First-principles data

compound & space group & system & theory & remark & result \\
\hline
Ba$_2$PtCu & #160 & - & LDA & doubtful & avg. Fermi velocity v$_F$ 3.101 10⁵ m/s \\
MgPtCu$_4$ & #216 & In atom occupying a Mg lattice site, 1 in every 4 substituted & rev-vdW-DF2 & - & density of electronic states g(E) within roughly 0.4 eV on either side of the Fermi level 0.362 states/eV per atom \\
MgLaNO & #29 & (100) face, slab thickness = 8.5 Å & HISS & - & computed minimum direct band gap 2.999 eV \\
RbLiH$_2$Cl$_4$ & #23 & - & AM05 & - & mean atomic volume 24 A^3/atom \\